DFT results

rev-vdW-DF2 gives Ru(cymene)(tmm) adsorbed on Ru(0001) (cymene: p-cymene, tmm: trimethylenemethane) a shortest C–Ru bond length between adsorbate and surface of 2.27 angstrom, a shortest H–Ru bond length between adsorbate and surface of 1.90 angstrom, a d_max(Ru-C) within the adsorbate of 2.32 angstrom, a maximum C–C bond distance in the adsorbate of 1.53 angstrom and a d_C–H of the adsorbed species of 1.15 angstrom.